We ran r²SCAN+rVV10 on MnSI (space group Pmmn) and found that its largest atomic moment is 3.85 μB, its magnetisation is 0.59 T, its size of the spin polarisation at Fermi level is 100 % and its lead of parallel spins over the best other order is 12 meV per magnetic atom.